Calculated properties

Sc3RhCo2 (No. 123) | HSE06 hybrid DFT | spin polarization near the Fermi level 10.10 % | largest local spin magnetic moment μ_spin 1.418 μ_B